We ran harmonic transition-state theory on optB88-vdW//rev-vdW-DF2 on the surface reaction SiH4_ads → SiH3_ads + H_ads on Ru(0001) with 11.8 × 10¹⁴ cm⁻² of preadsorbed F (1.02 nm² cell) (remark: the same calculation in rev-vdW-DF2 missed its lab check on clean surfaces' barriers; the barrier may be too high, as the path starts above the reactants' lowest state; the layer rearranges into a higher form than its reference, and a lower one may exist; a lower path, on which other bonds change too, may exist; the barrier may be too low, as DFT didn't follow the whole path; any barrier to entering the layer is left out) and found that its base-10 logarithm of the reaction probability per incident gas molecule at 300 °C, if not blocked by the layer is -3.6.